Si, O_i–S_Si pair, N↑ − N↓ equivalent to 1 μB at q = +1 and 0 μB at q = 0, higher-lying local minimum at q = 0 | DFT-HSE06 (remark: such barriers missed their lab check, and real ones can be far lower) | classical electron-capture energy barrier from the crossing of the configuration-coordinate curves, initial charge +1 0.18 eV | activation barrier for capture of an electron at charge +1, Marcus model 0.06 eV